Calculated properties

PET-OMat-S (machine-learned potential) predicts that CuPt₅(010) surface (space group Cmmm) (17.4 Å film) has an E_surf of 1.83 J/m². r2SCAN predicts that Ga₂Co₂Ge(10-10) surface (space group P-3m1) (13.7 Å film) has a work function of 4.60 eV. PBEsol+DMFT gives the (001) surface of SrCuO4 (space group P-1) (12.2 Å film) a computed bandgap of 0.00 eV. r2SCAN predicts that a neutral Ca vacancy (5-fold site) in Ca4AuAg2 (space group R-3m) (28-atom cell, from the pure elements) has a formation enthalpy of 1.29 eV. r2SCAN+D3(BJ) gives a freestanding sheet of PdF₄ (space group Cmce) (3 layers) a D(E) averaged from about 0.2 eV below to about 0.2 eV above EF of 0.437 states/eV per atom. PBEsol predicts that MgYSn2 (space group P4/mmm) has a D(E) averaged from about 0.4 eV below to about 0.4 eV above EF of 0.496 states/eV per atom. r2SCAN+rVV10 predicts that GaBi₃S₃Te₂Se (space group Pm) has a mixing energy relative to Bi₃GaS₃Te₃ and Bi₃GaS₃Se₃ in the Pm structure of -0.244 meV atom⁻¹. r2SCAN predicts that neutral cobalt on the silver site (next to 6 Ag, 3 Co and 3 Cu) in CuAg₂Co₂ (space group R3m) (35-atom cell) has a D(E) averaged from about 0.4 eV below to about 0.4 eV above EF of 0.539 states/eV per atom, a spin polarization P close to the Fermi level of -51.51 %, a total spin moment ms of the cell of 28.94 μ_B and a largest on-site spin moment of 2.077 μ_B. HISS predicts that Ga₆Sr(101) surface (space group P4/nbm) (11.9 Å film) has a computed bandgap of 0.00 eV. PBEsol predicts that CuLa₃(100) surface (space group Imm2) (9.0 Å film) has a D(E) averaged from about 0.2 eV below to about 0.2 eV above EF of 1.293 states/eV per atom. PBEsol gives AlZnSbTe (space group R3m) a lowest zone-center optical phonon frequency (negative if imaginary) of 43.79 cm⁻¹. MS1 gives MoCaO₄(110) surface (space group I4₁/amd) (10.4 Å film) an EA of 3.65 eV.